Simulation summary

r2SCAN run on amorphous-phase InGaZnO4, O atom (bonded to 3 In and 1 Zn; 3.34 Å from the defect) at an O vacancy (charge 0; the missing O was bonded to 1 In, 1 Ga and 1 Zn; nearest metals Ga at 1.7 Å, Zn at 1.8 Å, In at 2.4 Å, Zn at 3.2 Å and In at 3.4 Å) (remark: such values missed their lab check; a learned potential made the glass) finished: quadrupole coupling C_Q of ¹⁷O = 4.77 MHz, field-gradient asymmetry η = 0.47